Computed values

r2SCAN on r2SCAN+rVV10 geometries predicts that a surface Zr atom (bonded to 6 O, and to N of the adsorbate; 1.5 Å below the adsorbate-free surface's top heavy atom) beside the adsorbed product of the step O-Hf(NEtMe)3* + H2O → O-Hf(NEtMe)2(OH)* + HNEtMe (earlier: Hf(NEtMe)4 binds at O-H and loses NEtMe as HNEtMe) on hydroxyl-covered monoclinic ZrO2(-111) with a bridging OH density of 4.5 × 10¹⁴ cm⁻² (θ = 0.75 nm⁻²) (remark: the product may have lower forms) has a ground-state partial charge on Zr from Bader analysis of 2.64 e and a Bader charge of Zr with the core hole (hole charge included) of 2.67 e.